{"compound": "stannite Cu2S4SnZn", "system": "p-type carriers", "method": "HSE06 + spin-orbit coupling", "maximum power factor divided by relaxation time at 300 K [×10¹⁰ W/(m K² s)]": 15, "maximum power factor divided by relaxation time at 600 K [×10¹⁰ W/(m K² s)]": 44, "maximum power factor divided by relaxation time at 900 K [×10¹⁰ W/(m K² s)]": 77}